Simulation summary

Crystal  Theory  Remark  Result
InP doped to 10^19.6 cm⁻³ with magnesium and grown at 1000 °C with the anion chemical potential a fraction 0.7 of the way from the anion-poor to the anion-rich limit  VASP (PBEsol with hybrid band edges)  -  common logarithm of the number of holes per cubic centimeter 18.36; log₁₀ solid solubility (cm⁻³) 19.05; dopant supersaturation 0.109 eV
4H polytype of SiC containing 10^19.3 Al dopant atoms/cm³ after growth at 1600 °C in a 10^0 bar hydrogen ambient with anion share 1  VASP (PBEsol with hybrid band edges)  hydrogen from H2 or its compound with the anion, whichever gives it the lower chemical potential  common logarithm of the number of holes per cubic centimeter 16.88; acceptor level above the valence band maximum 0.354 eV; dopant supersaturation -0.0978 eV
silicon containing 10^17.3 Ga atoms/cm³ and 10^16 P atoms/cm³, heat-treated at 600 °C following growth in a 10^−4 bar hydrogen ambient at 1100 °C  Ours   (r2SCAN)  -  common logarithm of the number of holes per cubic centimeter 17.24; log₁₀ solid solubility (cm⁻³) 20.39; dopant supersaturation -0.964 eV
Si with 7% Ge, doped with 10^18.55 cm⁻³ B, grown at 450 °C  VASP (PBEsol with hybrid band edges)  -  common logarithm of the number of holes per cubic centimeter 18.55; acceptor level above the valence band maximum 0.0260 eV; dopant supersaturation 0.274 eV
WS2 doped to 10^20.5 cm⁻³ with niobium and grown at 900 °C with the anion chemical potential a fraction 0.8 of the way from the anion-poor to the anion-rich limit  Ours   (r2SCAN)  -  common logarithm of the number of holes per cubic centimeter 20.50; log₁₀ solid solubility (cm⁻³) 20.74; dopant supersaturation -0.164 eV
WSe2, doped with 10^19.47 cm⁻³ Ta, grown at 1100 °C with anion share 0.6  VASP (PBEsol)  -  common logarithm of the number of holes per cubic centimeter 19.30; log₁₀ solid solubility (cm⁻³) 21.21; dopant supersaturation -0.969 eV
InP, doped with 10^16.5 cm⁻³ Zn, grown at 475 °C with anion share 0.33 and 10^−1 bar of hydrogen, annealed at 475 °C  VASP (PBEsol with hybrid band edges)  -  common logarithm of the number of holes per cubic centimeter 16.48; acceptor level above the valence band maximum 0.0341 eV; log10 of the number of compensating elementary charges per cm³ 14.7; dopant supersaturation -0.205 eV
ZnTe, doped with 10^18 cm⁻³ As, grown at 1000 °C with anion share 0.66  Ours   (r2SCAN)  -  common logarithm of the number of holes per cubic centimeter 18.90; acceptor level above the valence band maximum 0.0447 eV; log₁₀ solid solubility (cm⁻³) 20.04; dopant supersaturation -0.781 eV